Calculated properties

When a complex of carbon substituting for aluminum and magnesium substituting for aluminum in corundum (aluminum(III) oxide) (charge +2, spin 1, about C1 symmetry, nucleus: Al with 6 O at 1.79 to 2.01 Å, 3.3 Å from the atom with the most spin) is calculated with PBEsol on HSE06 geometries (remark: the isotropic part lacks core polarization), the isotropic ²⁷Al HFCC is -10.6 MHz and the b(²⁷Al) = (A∥ − A_iso)/2 is 0.42 MHz.